transition-state theory with Eckart tunneling on PBE0-D3(BJ)//ωB97X-D3(BJ) gives the gas-phase reaction Si(OCH3)3(CH2CH2CH3) + Si(OH)(OSiH3)3 → Si(OH)(OCH3)2(CH2CH2CH3) + Si(OCH3)(OSiH3)3 (second reactant: a molecular model of a lone silanol; surface modeled: silica) (remark: not checked against measurements; one step's saddle wasn't found in DFT) a log10 of the rate constant in cm³ molecule⁻¹ s⁻¹ (100 °C, high-pressure limit) of -28.7, a log10 of the rate constant in cm³ molecule⁻¹ s⁻¹ (200 °C, high-pressure limit) of -26.6, a log10 of the rate constant in cm³ molecule⁻¹ s⁻¹ (300 °C, high-pressure limit) of -25.3 and a log10 of the rate constant in cm³ molecule⁻¹ s⁻¹ (400 °C, high-pressure limit) of -24.2.

transition-state theory with Eckart tunneling on r2SCAN-D4//ωB97X-D3(BJ) gives the gas-phase silylation MoCp2Cl2 + SiH4 → Mo(SiH3)CpCl2 + CpH (remark: not checked against measurements; needs a change of spin, so may be far slower; another path, which needs no crossing of spins, may set the rate) a log10 of the rate constant in cm³ molecule⁻¹ s⁻¹ (100 °C, triplet path, high-pressure limit) of -35.7, a log10 of the rate constant in cm³ molecule⁻¹ s⁻¹ (200 °C, triplet path, high-pressure limit) of -30.9, a log10 of the rate constant in cm³ molecule⁻¹ s⁻¹ (300 °C, triplet path, high-pressure limit) of -27.7 and a log10 of the rate constant in cm³ molecule⁻¹ s⁻¹ (400 °C, triplet path, high-pressure limit) of -25.4.

transition-state theory with Eckart tunneling on r2SCAN-D4//ωB97X-D3(BJ) predicts that the gas-phase ligand exchange MoH2(EtCp)2 + SiH2Cl2 → MoH(EtCp)2Cl + SiH3Cl (remark: not checked against measurements) has a log10 of the rate constant in cm³ molecule⁻¹ s⁻¹ (100 °C, high-pressure limit) of -32.2, a log10 of the rate constant in cm³ molecule⁻¹ s⁻¹ (200 °C, high-pressure limit) of -28.8, a log10 of the rate constant in cm³ molecule⁻¹ s⁻¹ (300 °C, high-pressure limit) of -26.5 and a log10 of the rate constant in cm³ molecule⁻¹ s⁻¹ (400 °C, high-pressure limit) of -24.9.

transition-state theory with Eckart tunneling on PBE0-D3(BJ)//ωB97X-D3(BJ) gives the gas-phase reaction of RhH(CO)₃ with H₂S giving the oxidative-addition product RhH₂(SH)(CO)₃ (remark: the same calculation in ωB97M-V missed its lab check on rates; may be far slower at low pressure) a log10 of the rate constant in cm³ molecule⁻¹ s⁻¹ (100 °C, high-pressure limit) of -18.0, a log10 of the rate constant in cm³ molecule⁻¹ s⁻¹ (200 °C, high-pressure limit) of -17.1, a log10 of the rate constant in cm³ molecule⁻¹ s⁻¹ (300 °C, high-pressure limit) of -16.4 and a log10 of the rate constant in cm³ molecule⁻¹ s⁻¹ (400 °C, high-pressure limit) of -15.9.

transition-state theory with Eckart tunneling on ωB97M-V//ωB97X-D3(BJ) gives the gas-phase silylation reaction Al(CH₃)₃ + Si₂Cl₆ → Al(SiCl₃)(CH₃)₂ + SiCl₃CH₃ (remark: not checked against measurements) a log10 of the rate constant in cm³ molecule⁻¹ s⁻¹ (100 °C, high-pressure limit) of -28.7, a log10 of the rate constant in cm³ molecule⁻¹ s⁻¹ (200 °C, high-pressure limit) of -25.9, a log10 of the rate constant in cm³ molecule⁻¹ s⁻¹ (300 °C, high-pressure limit) of -24.0 and a log10 of the rate constant in cm³ molecule⁻¹ s⁻¹ (400 °C, high-pressure limit) of -22.7.

transition-state theory with Eckart tunneling on PW6B95-D3(BJ)//ωB97X-D3(BJ) gives SiH(CH₃)(NH₂)₂ + NH₃ → SiH(NH₂)₃ + CH₄ (gas-phase protonolysis) (remark: the same calculation in ωB97M-V missed its lab check on rates) a log10 of the rate constant in cm³ molecule⁻¹ s⁻¹ (100 °C, high-pressure limit) of -37.5, a log10 of the rate constant in cm³ molecule⁻¹ s⁻¹ (200 °C, high-pressure limit) of -32.8, a log10 of the rate constant in cm³ molecule⁻¹ s⁻¹ (300 °C, high-pressure limit) of -29.6 and a log10 of the rate constant in cm³ molecule⁻¹ s⁻¹ (400 °C, high-pressure limit) of -27.3.

transition-state theory with Eckart tunneling on r2SCAN-D4//ωB97X-D3(BJ) predicts that WCl₂F₃ + HF → WClF₄ + HCl (gas-phase protonolysis) (remark: the same calculation in ωB97M-V missed its lab check on rates; overstated, as the saddle lies below the reactants; strong spin-orbit coupling is left out) has a log10 of the rate constant in cm³ molecule⁻¹ s⁻¹ (100 °C, high-pressure limit) of -9.7, a log10 of the rate constant in cm³ molecule⁻¹ s⁻¹ (200 °C, high-pressure limit) of -10.4, a log10 of the rate constant in cm³ molecule⁻¹ s⁻¹ (300 °C, high-pressure limit) of -10.9 and a log10 of the rate constant in cm³ molecule⁻¹ s⁻¹ (400 °C, high-pressure limit) of -11.2.

transition-state theory with Eckart tunneling on PW6B95-D3(BJ)//ωB97X-D3(BJ) gives Ga(CH₃)₂I + HI → Ga(CH₃)I₂ + CH₄ (gas-phase protonolysis) (remark: the same calculation in ωB97M-V missed its lab check on rates) a log10 of the rate constant in cm³ molecule⁻¹ s⁻¹ (100 °C, high-pressure limit) of -18.3, a log10 of the rate constant in cm³ molecule⁻¹ s⁻¹ (200 °C, high-pressure limit) of -17.2, a log10 of the rate constant in cm³ molecule⁻¹ s⁻¹ (300 °C, high-pressure limit) of -16.5 and a log10 of the rate constant in cm³ molecule⁻¹ s⁻¹ (400 °C, high-pressure limit) of -15.9.

transition-state theory with Eckart tunneling on PW6B95-D3(BJ)//ωB97X-D3(BJ) predicts that the metathesis reaction In(CH₃)₃ + BBr₃ → In(CH₃)₂Br + BBr₂CH₃ in the gas phase (remark: not checked against measurements) has a log10 of the rate constant in cm³ molecule⁻¹ s⁻¹ (100 °C, high-pressure limit) of -17.9, a log10 of the rate constant in cm³ molecule⁻¹ s⁻¹ (200 °C, high-pressure limit) of -17.4, a log10 of the rate constant in cm³ molecule⁻¹ s⁻¹ (300 °C, high-pressure limit) of -17.0 and a log10 of the rate constant in cm³ molecule⁻¹ s⁻¹ (400 °C, high-pressure limit) of -16.8.

transition-state theory with Eckart tunneling on PBE0-D3(BJ)//ωB97X-D3(BJ) predicts that the gas-phase protolysis WO2Cl2 + PH3 → WO2(PH2)Cl + HCl (remark: the same calculation in ωB97M-V missed its lab check on rates) has a log10 of the rate constant in cm³ molecule⁻¹ s⁻¹ (100 °C, high-pressure limit) of -27.6, a log10 of the rate constant in cm³ molecule⁻¹ s⁻¹ (200 °C, high-pressure limit) of -24.6, a log10 of the rate constant in cm³ molecule⁻¹ s⁻¹ (300 °C, high-pressure limit) of -22.5 and a log10 of the rate constant in cm³ molecule⁻¹ s⁻¹ (400 °C, high-pressure limit) of -21.1.

transition-state theory with Eckart tunneling on PBE0-D3(BJ)//ωB97X-D3(BJ) gives the gas-phase protolysis AlH(CH3)2 + HN(CH3)2 → AlH(N(CH3)2)(CH3) + CH4 (remark: the same calculation in ωB97M-V missed its lab check on rates) a log10 of the rate constant in cm³ molecule⁻¹ s⁻¹ (100 °C, high-pressure limit) of -14.8, a log10 of the rate constant in cm³ molecule⁻¹ s⁻¹ (200 °C, high-pressure limit) of -14.7, a log10 of the rate constant in cm³ molecule⁻¹ s⁻¹ (300 °C, high-pressure limit) of -14.6 and a log10 of the rate constant in cm³ molecule⁻¹ s⁻¹ (400 °C, high-pressure limit) of -14.5.

transition-state theory with Eckart tunneling on CCSD(T)//ωB97X-D3(BJ) gives the gas-phase insertion Si(CH3)4 + SiCl2 → CH3Si(CH3)2SiCl2CH3 (remark: the same calculation in ωB97M-V missed its lab check on rates; may be far slower at low pressure) a log10 of the rate constant in cm³ molecule⁻¹ s⁻¹ (100 °C, high-pressure limit) of -30.9, a log10 of the rate constant in cm³ molecule⁻¹ s⁻¹ (200 °C, high-pressure limit) of -27.6, a log10 of the rate constant in cm³ molecule⁻¹ s⁻¹ (300 °C, high-pressure limit) of -25.3 and a log10 of the rate constant in cm³ molecule⁻¹ s⁻¹ (400 °C, high-pressure limit) of -23.7.

transition-state theory with Eckart tunneling on PW6B95-D3(BJ)//ωB97X-D3(BJ) gives the metathesis reaction Sn(C₂H₅)(CH₃)₃ + Zn(C₂H₅)₂ → Sn(C₂H₅)₂(CH₃)₂ + Zn(C₂H₅)(CH₃) in the gas phase (remark: not checked against measurements) a log10 of the rate constant in cm³ molecule⁻¹ s⁻¹ (100 °C, high-pressure limit) of -34.5, a log10 of the rate constant in cm³ molecule⁻¹ s⁻¹ (200 °C, high-pressure limit) of -30.6, a log10 of the rate constant in cm³ molecule⁻¹ s⁻¹ (300 °C, high-pressure limit) of -28.1 and a log10 of the rate constant in cm³ molecule⁻¹ s⁻¹ (400 °C, high-pressure limit) of -26.3.

transition-state theory with Eckart tunneling on PBE0-D3(BJ)//ωB97X-D3(BJ) gives the gas-phase ligand exchange SiHCl₃ + Si(CH₃)₃(N(CH₃)₂) → SiCl₃N(CH₃)₂ + SiH(CH₃)₃ (remark: not checked against measurements) a log10 of the rate constant in cm³ molecule⁻¹ s⁻¹ (100 °C, high-pressure limit) of -29.7, a log10 of the rate constant in cm³ molecule⁻¹ s⁻¹ (200 °C, high-pressure limit) of -27.0, a log10 of the rate constant in cm³ molecule⁻¹ s⁻¹ (300 °C, high-pressure limit) of -25.1 and a log10 of the rate constant in cm³ molecule⁻¹ s⁻¹ (400 °C, high-pressure limit) of -23.8.

transition-state theory with Eckart tunneling on PBE0-D3(BJ)//ωB97X-D3(BJ) gives the gas-phase protolysis Cu(hfac)(vtms) + HI → Cu(vtms)I + Hhfac (Hhfac: hexafluoroacetylacetone (enol), hfac: hexafluoroacetylacetonate, vtms: vinyltrimethylsilane, SiC5H12) (remark: the same calculation in ωB97M-V missed its lab check on rates) a log10 of the rate constant in cm³ molecule⁻¹ s⁻¹ (100 °C, high-pressure limit) of -14.2, a log10 of the rate constant in cm³ molecule⁻¹ s⁻¹ (200 °C, high-pressure limit) of -14.1, a log10 of the rate constant in cm³ molecule⁻¹ s⁻¹ (300 °C, high-pressure limit) of -14.1 and a log10 of the rate constant in cm³ molecule⁻¹ s⁻¹ (400 °C, high-pressure limit) of -14.1.

transition-state theory with Eckart tunneling on r2SCAN-D4//ωB97X-D3(BJ) predicts that the gas-phase ligand exchange HfI4 + SiH2Cl2 → HfHI3 + SiHCl2I (remark: not checked against measurements) has a log10 of the rate constant in cm³ molecule⁻¹ s⁻¹ (100 °C, high-pressure limit) of -29.8, a log10 of the rate constant in cm³ molecule⁻¹ s⁻¹ (200 °C, high-pressure limit) of -26.7, a log10 of the rate constant in cm³ molecule⁻¹ s⁻¹ (300 °C, high-pressure limit) of -24.6 and a log10 of the rate constant in cm³ molecule⁻¹ s⁻¹ (400 °C, high-pressure limit) of -23.1.

transition-state theory with Eckart tunneling on PW6B95-D3(BJ)//ωB97X-D3(BJ) gives the gas-phase reaction Hf(MeCp)2(CH3)2 + Si(OH)2(OSiH3)2 → Hf(OSi(OH)(OSiH3)2)(MeCp)2(CH3) + CH4 (second reactant: a molecular model of a geminal silanol; surface modeled: silica) (remark: not checked against measurements; overstated, as the saddle lies below the reactants) a log10 of the rate constant in cm³ molecule⁻¹ s⁻¹ (100 °C, high-pressure limit) of -17.2, a log10 of the rate constant in cm³ molecule⁻¹ s⁻¹ (200 °C, high-pressure limit) of -17.4, a log10 of the rate constant in cm³ molecule⁻¹ s⁻¹ (300 °C, high-pressure limit) of -17.6 and a log10 of the rate constant in cm³ molecule⁻¹ s⁻¹ (400 °C, high-pressure limit) of -17.7.

transition-state theory with Eckart tunneling on PBE0-D3(BJ)//ωB97X-D3(BJ) (ωB97X-V for some structures) predicts that RuCl₂(CO)₃ + CH₃OH → Ru(CH₃O)Cl(CO)₃ + HCl (gas-phase protonolysis) (remark: the same calculation in ωB97M-V missed its lab check on rates; the pair may be trapped as a complex) has a log10 of the rate constant in cm³ molecule⁻¹ s⁻¹ (100 °C, high-pressure limit) of -19.2, a log10 of the rate constant in cm³ molecule⁻¹ s⁻¹ (200 °C, high-pressure limit) of -18.1, a log10 of the rate constant in cm³ molecule⁻¹ s⁻¹ (300 °C, high-pressure limit) of -17.4 and a log10 of the rate constant in cm³ molecule⁻¹ s⁻¹ (400 °C, high-pressure limit) of -16.9.

transition-state theory with Eckart tunneling on r2SCAN-D4//ωB97X-D3(BJ) gives RhF₆ + CH₃CH₂OH → Rh(CH₃CH₂O)F₅ + HF (gas-phase protonolysis) (remark: the same calculation in ωB97M-V missed its lab check on rates; in ωB97M-V at 300 °C it's limited by collisions, so only an upper bound; needs a change of spin, so may be far slower; overstated, as the saddle lies below the reactants) a log10 of the rate constant in cm³ molecule⁻¹ s⁻¹ (100 °C, quartet path, high-pressure limit) of -16.5, a log10 of the rate constant in cm³ molecule⁻¹ s⁻¹ (200 °C, quartet path, high-pressure limit) of -15.6, a log10 of the rate constant in cm³ molecule⁻¹ s⁻¹ (300 °C, quartet path, high-pressure limit) of -15.0 and a log10 of the rate constant in cm³ molecule⁻¹ s⁻¹ (400 °C, quartet path, high-pressure limit) of -14.6.

transition-state theory with Eckart tunneling on PBE0-D3(BJ)//ωB97X-D3(BJ) predicts that vapor-phase HCOOH addition to WO₂Cl₂ producing WO(HCOO)(OH)Cl₂ (remark: not checked against measurements; part of the path wasn't followed, so the barrier may be higher; overstated, as the saddle lies below the reactants; may be far slower at low pressure) has a log10 of the rate constant in cm³ molecule⁻¹ s⁻¹ (100 °C, high-pressure limit) of -11.2, a log10 of the rate constant in cm³ molecule⁻¹ s⁻¹ (200 °C, high-pressure limit) of -12.1, a log10 of the rate constant in cm³ molecule⁻¹ s⁻¹ (300 °C, high-pressure limit) of -12.6 and a log10 of the rate constant in cm³ molecule⁻¹ s⁻¹ (400 °C, high-pressure limit) of -13.0.

transition-state theory with Eckart tunneling on PBE0-D3(BJ)//ωB97X-D3(BJ) gives the gas-phase insertion Pt(MeCp)(CH3)3 + SiHCl → Pt(SiHClCH3)(MeCp)(CH3)2 (remark: the same calculation in ωB97M-V missed its lab check on rates; may be far slower at low pressure) a log10 of the rate constant in cm³ molecule⁻¹ s⁻¹ (100 °C, high-pressure limit) of -14.9, a log10 of the rate constant in cm³ molecule⁻¹ s⁻¹ (200 °C, high-pressure limit) of -15.1, a log10 of the rate constant in cm³ molecule⁻¹ s⁻¹ (300 °C, high-pressure limit) of -15.1 and a log10 of the rate constant in cm³ molecule⁻¹ s⁻¹ (400 °C, high-pressure limit) of -15.1.

transition-state theory with Eckart tunneling on CCSD(T)//ωB97X-D3(BJ) gives the gas-phase protolysis Sn(CH3)(OH)3 + H2O → Sn(OH)4 + CH4 (remark: the same calculation in ωB97M-V missed its lab check on rates; its basis overbinds saddles with such heavy atoms, so the barrier is probably too low) a log10 of the rate constant in cm³ molecule⁻¹ s⁻¹ (100 °C, high-pressure limit) of -32.3, a log10 of the rate constant in cm³ molecule⁻¹ s⁻¹ (200 °C, high-pressure limit) of -28.6, a log10 of the rate constant in cm³ molecule⁻¹ s⁻¹ (300 °C, high-pressure limit) of -26.1 and a log10 of the rate constant in cm³ molecule⁻¹ s⁻¹ (400 °C, high-pressure limit) of -24.3.

transition-state theory with Eckart tunneling on PBE0-D3(BJ)//ωB97X-D3(BJ) gives HfCl₄ + CH₃CH₂OH → Hf(CH₃CH₂O)Cl₃ + HCl (gas-phase protonolysis) (remark: the same calculation in ωB97M-V missed its lab check on rates) a log10 of the rate constant in cm³ molecule⁻¹ s⁻¹ (100 °C, high-pressure limit) of -13.5, a log10 of the rate constant in cm³ molecule⁻¹ s⁻¹ (200 °C, high-pressure limit) of -13.6, a log10 of the rate constant in cm³ molecule⁻¹ s⁻¹ (300 °C, high-pressure limit) of -13.7 and a log10 of the rate constant in cm³ molecule⁻¹ s⁻¹ (400 °C, high-pressure limit) of -13.7.

transition-state theory with Eckart tunneling on PBE0-D3(BJ)//ωB97X-D3(BJ) gives the metathesis reaction HfCl₄ + BBr₃ → HfBrCl₃ + BBr₂Cl in the gas phase (remark: not checked against measurements) a log10 of the rate constant in cm³ molecule⁻¹ s⁻¹ (100 °C, high-pressure limit) of -15.8, a log10 of the rate constant in cm³ molecule⁻¹ s⁻¹ (200 °C, high-pressure limit) of -15.6, a log10 of the rate constant in cm³ molecule⁻¹ s⁻¹ (300 °C, high-pressure limit) of -15.5 and a log10 of the rate constant in cm³ molecule⁻¹ s⁻¹ (400 °C, high-pressure limit) of -15.4.

transition-state theory with Eckart tunneling on ωB97M-V//ωB97X-D3(BJ) predicts that the gas-phase ligand exchange Ir(Me-amd)(CO)2 + SiH2Cl2 → IrCl(CO)2 + SiH2ClN(C(CH3)(NCH3))(CH3) (Me-amd: N,N'-dimethylacetamidinate) (remark: not checked against measurements) has a log10 of the rate constant in cm³ molecule⁻¹ s⁻¹ (100 °C, high-pressure limit) of -22.1, a log10 of the rate constant in cm³ molecule⁻¹ s⁻¹ (200 °C, high-pressure limit) of -20.9, a log10 of the rate constant in cm³ molecule⁻¹ s⁻¹ (300 °C, high-pressure limit) of -20.1 and a log10 of the rate constant in cm³ molecule⁻¹ s⁻¹ (400 °C, high-pressure limit) of -19.5.

transition-state theory with Eckart tunneling on ωB97M-V//ωB97X-D3(BJ) gives Al(C₂H₅)₃ + CH₃SH → Al(C₂H₅)₂(CH₃S) + C₂H₆ (gas-phase protonolysis) (remark: this method missed its lab check on rates) a log10 of the rate constant in cm³ molecule⁻¹ s⁻¹ (100 °C, high-pressure limit) of -16.6, a log10 of the rate constant in cm³ molecule⁻¹ s⁻¹ (200 °C, high-pressure limit) of -16.3, a log10 of the rate constant in cm³ molecule⁻¹ s⁻¹ (300 °C, high-pressure limit) of -16.0 and a log10 of the rate constant in cm³ molecule⁻¹ s⁻¹ (400 °C, high-pressure limit) of -15.7.

transition-state theory with Eckart tunneling on PW6B95-D3(BJ)//ωB97X-D3(BJ) (ωB97X-V for some structures) predicts that the metathesis reaction ReCl₅ + SiH₂I₂ → ReCl₄I + SiH₂ClI in the gas phase (remark: not checked against measurements; strong spin-orbit coupling is left out) has a log10 of the rate constant in cm³ molecule⁻¹ s⁻¹ (100 °C, high-pressure limit) of -21.2, a log10 of the rate constant in cm³ molecule⁻¹ s⁻¹ (200 °C, high-pressure limit) of -20.0, a log10 of the rate constant in cm³ molecule⁻¹ s⁻¹ (300 °C, high-pressure limit) of -19.1 and a log10 of the rate constant in cm³ molecule⁻¹ s⁻¹ (400 °C, high-pressure limit) of -18.5.

transition-state theory with Eckart tunneling on ωB97M-V//ωB97X-D3(BJ) predicts that the gas-phase silylation Rh(EtCp)(cod) + SiH4 → Rh(SiH3)(cod) + EtCpH (EtCpH: 1-ethylcyclopentadiene, cod: 1,5-cyclooctadiene) (remark: not checked against measurements; part of the path wasn't followed, so the barrier may be higher; a lower saddle may exist) has a log10 of the rate constant in cm³ molecule⁻¹ s⁻¹ (100 °C, high-pressure limit) of -33.9, a log10 of the rate constant in cm³ molecule⁻¹ s⁻¹ (200 °C, high-pressure limit) of -29.4, a log10 of the rate constant in cm³ molecule⁻¹ s⁻¹ (300 °C, high-pressure limit) of -26.5 and a log10 of the rate constant in cm³ molecule⁻¹ s⁻¹ (400 °C, high-pressure limit) of -24.4.

transition-state theory with Eckart tunneling on PBE0-D3(BJ)//ωB97X-D3(BJ) predicts that the gas-phase protolysis Pt(CH3)2(cod) + (CH3)3CNH2 → Pt((CH3)3CNH)(CH3)(cod) + CH4 (cod: 1,5-cyclooctadiene) (remark: the same calculation in ωB97M-V missed its lab check on rates) has a log10 of the rate constant in cm³ molecule⁻¹ s⁻¹ (100 °C, high-pressure limit) of -36.5, a log10 of the rate constant in cm³ molecule⁻¹ s⁻¹ (200 °C, high-pressure limit) of -32.5, a log10 of the rate constant in cm³ molecule⁻¹ s⁻¹ (300 °C, high-pressure limit) of -29.7 and a log10 of the rate constant in cm³ molecule⁻¹ s⁻¹ (400 °C, high-pressure limit) of -27.6.

transition-state theory with Eckart tunneling on r2SCAN-D4//ωB97X-D3(BJ) gives the gas-phase protolysis NiCp(NO) + HCOOH → Ni(HCOO)(NO) + CpH (remark: the same calculation in ωB97M-V missed its lab check on rates; spin-contaminated; part of the path wasn't followed, so the barrier may be higher) a log10 of the rate constant in cm³ molecule⁻¹ s⁻¹ (100 °C, high-pressure limit) of -25.2, a log10 of the rate constant in cm³ molecule⁻¹ s⁻¹ (200 °C, high-pressure limit) of -22.7, a log10 of the rate constant in cm³ molecule⁻¹ s⁻¹ (300 °C, high-pressure limit) of -20.9 and a log10 of the rate constant in cm³ molecule⁻¹ s⁻¹ (400 °C, high-pressure limit) of -19.7.

transition-state theory with Eckart tunneling on PW6B95-D3(BJ)//ωB97X-D3(BJ) gives the metathesis reaction Ta(CH₃O)₂(CH₃)₃ + Al(CH₃)₃ → Ta(CH₃O)(CH₃)₄ + Al(CH₃O)(CH₃)₂ in the gas phase (remark: not checked against measurements) a log10 of the rate constant in cm³ molecule⁻¹ s⁻¹ (100 °C, high-pressure limit) of -18.0, a log10 of the rate constant in cm³ molecule⁻¹ s⁻¹ (200 °C, high-pressure limit) of -16.9, a log10 of the rate constant in cm³ molecule⁻¹ s⁻¹ (300 °C, high-pressure limit) of -16.4 and a log10 of the rate constant in cm³ molecule⁻¹ s⁻¹ (400 °C, high-pressure limit) of -16.0.

transition-state theory with Eckart tunneling on r2SCAN-D4//ωB97X-D3(BJ) (ωB97X-V for some structures) predicts that ReCl₅ + HI → ReCl₄I + HCl (gas-phase protonolysis) (remark: the same calculation in ωB97M-V missed its lab check on rates; strong spin-orbit coupling is left out) has a log10 of the rate constant in cm³ molecule⁻¹ s⁻¹ (100 °C, high-pressure limit) of -13.7, a log10 of the rate constant in cm³ molecule⁻¹ s⁻¹ (200 °C, high-pressure limit) of -13.6, a log10 of the rate constant in cm³ molecule⁻¹ s⁻¹ (300 °C, high-pressure limit) of -13.4 and a log10 of the rate constant in cm³ molecule⁻¹ s⁻¹ (400 °C, high-pressure limit) of -13.3.